Calculated properties

a-Si₃N₄ surface bearing 4.3 NH₂ groups and 4.3 NH groups per nm², reaction N-H* + Si2H6 → N-SiH3* + SiH4, 1.16 nm² cell by r2SCAN+rVV10 (remark: one patch of a glass that a learned potential made; the slab has a lower form) => dTS(H–Si) of the bond formed in the reaction 2.32 Å, dTS(Si–N) of the bond formed in the reaction 1.84 Å, dTS(N–H) of the bond cleaved in the reaction 1.06 Å, Si-Si distance at the transition state, for a bond that the reaction breaks 3.07 Å, lower bound on the saddle-point imaginary frequency 171 cm⁻¹, ΔZPE‡ relative to the separated reactants -0.01 eV
electron-attachment-induced cleavage of vapor-phase CoHCl₂ into neutral CoHCl and the atomic chlorine anion by CCSD(T)//ωB97X-D3(BJ) (remark: not checked against measurements; spin-contaminated) => thermodynamic threshold energy at 0 K -0.71 eV
a regular Zn-O bond near the interface of amorphous Al2O3 on amorphous InGaZn4O7, 0.2 Å into the amorphous Al2O3 from interface 1, total charge 0, reaction: among the atoms of Zn-O + HF, a step that breaks Zn-O, O-H, O-Al, Al-O, Al-O, Al-O, Al-O and F-H and forms Ga-O, O-Al, O-Al, O-Al, Al-O, Al-F, Al-O, Al-O, Al-O, Al-F, Al-O and O-H by r2SCAN + harmonic transition-state theory (remark: one path at one site in one model; a more direct path may be much lower; an end point may not be fully relaxed; more than one step, with one saddle converged; the products have a lower arrangement; only H's modes are counted; no tunnelling; not checked against measurements) => reverse H/D kinetic isotope effect at 125 °C 1.4, reverse H/D kinetic isotope effect at 400 °C 1.4
antipolar orthorhombic (Pbca) ZrO2 with La on 12.5% of the cation sites and compensating vacancies on 3.12% of the O sites, with the dopants filling adjacent cation planes in turn, normal to the polar phase's b axis, stress-free, Zr28La4O62 cell by r2SCAN (remark: not checked against measurements) => smallest of the three pseudocubic lattice parameters 5.136 Å, intermediate pseudocubic lattice parameter 5.179 Å, length of the longest pseudocubic cell edge 5.307 Å
cyclo[CH(O)CH₂CH₂CHCHCH₂CH₂CH]* → cyclo[CCH₂CH₂CH(O)CHCH₂CH₂CH]* + H* on Ru(0001) by optB88-vdW//rev-vdW-DF2 (remark: the same calculation in rev-vdW-DF2 missed its lab check) => ETS − EIS, with the adsorbed reactant as initial state 0.18 eV
bixbyite In2O3 (Ia-3), Br on O's site, charge +1 by r2SCAN => O Bader charge averaged over 3 atoms located 3.1 Å from the center of the defect -1.28 e, O Bader charge averaged over 2 atoms located 3.4 Å from the center of the defect -1.29 e, O Bader charge averaged over 2 atoms located 3.6 Å from the center of the defect -1.28 e, O Bader charge averaged over 2 atoms located 4.4 Å from the center of the defect -1.27 e, QTAIM charge of a single O atom 4.6 Å away from the defect centre -1.27 e
InGaZnO₄ in the amorphous state, Zn atom (bonded to 4 O; 3.97 Å from the defect) at an O vacancy (charge 0; the missing O was bonded to 1 In, 1 Ga and 1 Zn; nearest metals In at 1.4 Å, Ga at 1.6 Å, Zn at 2.3 Å, Zn at 2.8 Å and Zn at 3.0 Å) by r2SCAN (remark: not checked against measurements; a learned potential made the glass; with the core hole its sign may differ) => Zn 1s BE shift (initial state only) vs. mean Zn BE of the defect-free film -0.18 eV, initial-state chemical shift of the Zn 1s XPS binding energy from the same atom's defect-free value 0.03 eV
SiO2 on the polar faces of GaN, interstitial H (charge +1; 2.4 Å into the amorphous SiO2 from the interface at the N face (000-1) of GaN; nearest its centre are H at 0.0 Å, O at 1.0 Å and O at 1.4 Å) in a stack by PBEsol on HSE06 geometries (remark: atoms' shifts narrowly missed their lab check; one small model of the interface) => defect-induced initial-state Si 2p core-level shift for one atom 2.6 Å from the defect center 0.77 eV, defect-induced initial-state Si 2p core-level shift for one atom 2.7 Å from the defect center 0.75 eV, defect-induced initial-state O 1s core-level shift for one atom 3.1 Å from the defect center 0.65 eV, defect-induced O 1s core-level binding energy shift (initial-state approximation, single atom at 3.4 Å from the defect centre, lower-valued of 2 groups there) 0.58 eV, defect-induced initial-state O 1s binding-energy shift for one atom 3.4 Å from the defect center (higher-valued of 2 site types at that distance) 0.73 eV, defect-induced initial-state N 1s core-level shift for one atom 3.4 Å from the defect center 0.55 eV
Lu3Ni2Ge3 (Cmcm), r2SCAN structure, axes a < b < c by HSE06 + Boltzmann transport with a constant relaxation time (remark: the same calculation in r2SCAN missed its lab check on Hall coefficients for a constant mean free path; so anisotropic that a polycrystal's value can lie far from the mean) => ordinary low-field Hall coefficient RH for B ∥ a at 295 K (negative for electrons) -7.58 ×10⁻¹⁰ m³/C, ordinary RH (B ∥ b, B → 0, 295 K) 7.56 ×10⁻¹⁰ m³/C, initial slope dρ_H/dB of the ordinary Hall resistivity at 295 K for B ∥ c (negative if electron-like) 11.8 ×10⁻¹⁰ m³/C, orientationally averaged weak-field ordinary Hall coefficient at 295 K 3.91 ×10⁻¹⁰ m³/C
α-cristobalite SiO2(101) with 4.9 single silanols per nm², etch step (*O)Si(OH)3 + H2O(g) + H2O(g) → *OH + H2O(g) + Si(OH)4(g) (H2O breaking the last Si-O back bond, with a second H2O as the proton's relay; once the site has reacted with 2 H2O), 1.63 nm² cell by r2SCAN+rVV10 (remark: the saddle covers only a later part of the step) => Si-O separation at the saddle point (bond formed in the reaction) 1.72 Å, O-H distance at the transition state (a bond that the reaction forms, shorter of two) 1.00 Å, O-H distance at the transition state (a bond that the reaction forms, longer of two) 1.21 Å, O-H distance at the transition state, a bond that the reaction breaks, shorter of two 1.25 Å, r‡(O-H), longer of two cleaved bonds 1.65 Å, Si-O separation at the saddle point (bond broken in the reaction) 1.84 Å
the gas-phase dissociative ionization e⁻ + GaMe2(SMe) → GaMe(SMe) + CH3⁺ + 2 e⁻ by ωB97M-V//ωB97X-D3(BJ) (remark: not checked against measurements) => thermodynamic threshold energy at 0 K 12.92 eV
amorphous 1:1:2 indium-gallium-zinc oxide, O atom (neighbours Zn at 1.95 Å (which has 4 O), Zn at 2.02 Å (5 O), Zn at 2.11 Å (3 O), In at 2.36 Å (6 O); 3.53 Å from the defect) at an O vacancy holding one H (charge 0; as H on metal; the missing O was bonded to 1 Ga and 2 Zn; nearest metals Ga at 1.8 Å, Zn at 2.1 Å, Zn at 2.7 Å, Zn at 2.8 Å and Zn at 3.7 Å) by r2SCAN (remark: not checked against measurements; a learned potential made the glass; it may ionize in a larger cell; this form is never the stable one in HSE06) => one-third of the trace of the ¹⁷O hyperfine tensor -100 MHz, ¹⁷O hyperfine principal value (smallest in magnitude) -90.0 MHz, ¹⁷O hyperfine tensor eigenvalue of second-largest magnitude -90.0 MHz, ¹⁷O hyperfine principal value (largest in magnitude) -119 MHz
elementary step SiHI* → SiI* + H* on the Si-terminated (210) surface of TiSi (cell with b < c < a) by rev-vdW-DF2 (remark: this method missed its lab check) => ETS − EIS, with the adsorbed reactant as initial state 0.44 eV
an interstitial O2 molecule in amorphous In-Ga-Zn oxide (In:Ga:Zn = 5:1:3), at a site beside a void where it rests at charge 0 as a triplet O2 molecule, with O bonded to Zn at 2.47 Å, In at 2.64 Å, and O bonded to Zn at 2.40 Å by DD-PBE0 (remark: a learned potential made the glass; not checked against measurements, and a related check on crystals missed; one site in one model; includes a lasting rearrangement of the glass) => effective electron correlation energy (U) 0.65 eV
the aqueous oxidation of the Si-C bond of Si(OH)3-CH3 (a cluster model of a low-k organosilicate) by H2O2 with F⁻, 3 further explicit waters, etchant at 1 mol/L, its parts already together, multistep oxidation by r2SCAN-D4/SMD//B3LYP-D4 (remark: this method missed its lab check; the change with temperature is unreliable) => log10 of the per-bond transition state theory rate in s⁻¹ at 80 °C with 1 M preformed etchant complex -4.2
Si(111):H (one H per top Si atom) after 5.2 nm⁻² of the H is displaced by I, 1.15 nm² cell by HSE06//r2SCAN+rVV10 (remark: r2SCAN+rVV10 missed its lab check on level shifts) => vacuum level offset between the modified and unmodified surfaces (modified minus unmodified), referenced to the bulk-like region of the slab 0.46 eV
wurtzite GaN (P63mc), Ga on N's site, charge +1, spin 3/2, about C3v symmetry, nucleus: Ga with 4 N at 1.96 to 1.97 Å, 3.27 Å from the atom with the most spin by HSE06 (remark: the isotropic part lacks core polarization) => isotropic hyperfine parameter a(⁶⁹Ga) -11.4 MHz, Ga-69 dipolar hyperfine constant A_dip (A∥ = A_iso + 2A_dip) 0.16 MHz
monoclinic (P21/c) ZrO2 with Y on 6.25% of the cation sites, Ge on 3.12% of the cation sites and compensating vacancies on 1.56% of the O sites, stress-free, one quasi-random Zr29Y2GeO63 cell by r2SCAN+rVV10 => crystallographic density 5.723 g cm⁻³, ω_eff of the polar phonons 343 cm⁻¹
gaseous Co(OMe), name: methoxocobalt by PBE0-D3(BJ)//ωB97X-D3(BJ) (remark: not checked against measurements; a ground state's spin is unsure) => AIE 7.55 eV, electron affinity (vertical) 1.11 eV, adiabatic electron affinity Eea 1.21 eV
initially bare monoclinic HfO₂ (1̄11) surface at a HBr coverage of 3.1 nm⁻², 1.31 nm² cell by r2SCAN+rVV10 (remark: a rebuilt layer, which a real surface needn't reach; from a provisional projection) => ICOHP(H-O), mean for added H bonded to 1 O -9.00 eV, avg. H-O bond order from ICOBI, added H on 1 O 0.75
interstitial carbon in the Σ9 (221)[11̄0] symmetrical tilt boundary of CsCl-structured NiAl, 4.06 solute atoms per nm² by PBEsol + Landauer transport (remark: the same calculation in r2SCAN missed its lab check on pure metals' clean boundaries; a lower structure may exist; may not be converged) => added area-specific resistance vs. the undoped boundary 0.12 fΩ m², specific resistance 1.18 fΩ m², average electron reflection coefficient 55.7 %, Landauer–Büttiker conductance per unit area 0.4711 ×10¹⁵ S/m²
amorphous 4:1:1 indium-gallium-zinc oxide, O atom (bonded to 3 In and 1 Ga at 2.18 to 2.21 Å), defect-free, quenched sample 1 by r2SCAN (remark: such values missed their lab check; a learned potential made the glass) => ¹⁷O quadrupole coupling C_Q (eQV_zz/h) 3.02 MHz, electric field gradient asymmetry parameter 0.25
CH3F adsorbed on Al/Co-terminated CoAl(110) by rev-vdW-DF2 (remark: this method missed its lab check on binding energies) => harmonic Gibbs free energy of adsorption at 10 Pa and 200 °C 0.77 eV, harmonic Gibbs free energy of adsorption at 10 Pa and 300 °C 0.96 eV, harmonic Gibbs free energy of adsorption at 10 Pa and 400 °C 1.15 eV
H interstitial near the amorphous HfO₂/amorphous Al₂O₃ interface, 1.9 Å into the amorphous Al2O3 from interface 2, bonded to 1 O at charge +1, bonded to 2 Hf at charge -1, Fermi level at the VBM of amorphous HfO2, against H2 molecules by HISS (remark: one site in one model; not checked against measurements) => formation energy of the +1 charge state -3.34 eV
free-standing (111) slab of nonpolar orthorhombic (Pbcn) ZrO₂ with 3 cation layers, indexed on a 5.0 × 5.6 × 5.2 Å cell, bare by HSE06 on r2SCAN+rVV10 geometries (remark: not checked against measurements) => polymorph energy of the bulk from which the slab was cut, measured from the monoclinic (P21/c) bulk 112.1 meV per cation
SiCl2 adsorbed on Si-terminated MnP-type RhSi(011) (axes b < a < c) by detailed balance with unit sticking on RPBE//rev-vdW-DF2 (remark: the same calculation in rev-vdW-DF2 missed its lab check on binding energies) => log10 of the desorption rate constant in s⁻¹ at 200 °C -2.3, log10 of the desorption rate constant in s⁻¹ at 300 °C 1.0, log10 of the desorption rate constant in s⁻¹ at 400 °C 3.3
oxidation of the Si–H bond in Si(OH)F₂-H by peracetic acid in aqueous solution, 3 further explicit waters, etchant at 1 mol/L, multistep oxidation by ωB97M-V/C-PCM//B3LYP-D4 (remark: this method missed its lab check; probably too high, as this functional overestimates saddles with a long O-O bond) => Δ‡G at 25 °C (greatest increase from the reactants or any preceding local minimum) 88.9 kJ mol⁻¹, log10 of the reaction rate per bond in 1/s from the Eyring equation at 25 °C with 1 M etchant -2.8
Ga–Os pair (neutral atoms, isolated), lowest electronic state found, spin-unrestricted by scalar-relativistic r2SCAN => number of unpaired electrons (nα − nβ) at r = 0.8 Å 1, number of unpaired electrons (nα − nβ) at r = 0.9 Å 1, number of unpaired electrons (nα − nβ) at r = 1 Å 1, number of unpaired electrons (nα − nβ) at r = 1.1 Å 1, number of unpaired electrons (nα − nβ) at r = 1.2 Å 1, number of unpaired electrons (nα − nβ) at r = 1.3 Å 1
beta-Ga₂O₃, Pd_{Ga} center, in its lowest form at each charge by r2SCAN (remark: not checked against measurements) => E(+1/0) - E_VBM 1.76 eV, pressure coefficient of the (+1/0) transition level relative to the valence band maximum 19 meV/GPa, linear pressure coefficient of E_CBM − ε(+1/0) 26 meV/GPa
AlN (wurtzite), Ca content 16.7% and Si content 16.7% of cation sites, (0001) film at +3% biaxial strain, one quasi-random Al32Ca8Si8N48 cell, single domain by r2SCAN+rVV10 (remark: not checked against measurements) => e33 1.69 C/m², e31 -0.33 C/m², e15 -0.12 C/m², e31,f -0.99 C/m²
Ir (Fm3̄m), Clᵢ center, most stable site, Cl next to 4 Ir, Cl taken from Cl2 gas by r2SCAN (remark: not checked against measurements; the small cell strains the interstitial, raising its energy) => E_sol (no ZPE) 8.26 eV, zero-point-corrected energy of solution ΔE_sol 8.34 eV
the gas-phase ion-pair formation e⁻ + Zn(OEt)2 → Zn(OEt)⁻ + OEt⁺ (rearranged) + e⁻ by PBE0-D3(BJ)//ωB97X-D3(BJ) (remark: not checked against measurements) => thermodynamic threshold energy at 0 K 8.12 eV